Computed values

| Crystal | System | Method | Remark | Infrared intensity gained (per cell, as that of one line of the same height) [km/mol] |
|---|---|---|---|---|
| Si(001)-(2×1) surface terminated with hydrogen except at the reaction site | gain peak (mostly the antisymmetric deformation of CH3 bonded to Ge) in the infrared difference spectrum (after less before, reacting groups only, field normal to the surface, 20 cm-1 line width) of the step SiH3CH3(g) → SiH3* + CH3* (at neighbouring atoms of two dimers in one row (bare Ge and bare Ge)), 2.4 nm² cell | r²SCAN+rVV10 | not checked against measurements; this method's intensities are noisy on Si and Ge, and weak ones by twofold or more; the product may have lower forms | 2.0 |
| hydroxylated (101) face of α-cristobalite SiO$_2$ with 4.9 OH nm⁻² present as single silanols | gain peak (mostly the bend of OH bonded to Si) in the infrared difference spectrum (after less before, reacting groups only, field normal to the surface, 20 cm-1 line width) of the step O-H* + SiMe2(NMe2)2 → O-SiMe(NMe2)2* + CH4, 1.6 nm² cell | r²SCAN+rVV10 | not checked against measurements; the product may have lower forms | 55 |